First-principles data

[ωB97M-V/SMD//B3LYP-D4 with 12 explicit outer waters] [In(C2H4NO2)2(H2O)2]⁺ in aqueous solution, octahedral, singlet, ligand bound by 2 amine N and 2 carboxyl O; ligand, in any protonation state: glycinate: total intrinsic atomic orbital charge on the outer waters = 0.18 e